Al₂As₆Ga₃In₃P₂ (C2, No. 5) | HSE06 (remark: doubtful: it includes the strain energy of another functional's geometry) | mixing energy relative to In₃AlPAs₃ and Ga₃AlPAs₃ in the Pmm2 structure: 7.263 meV per atom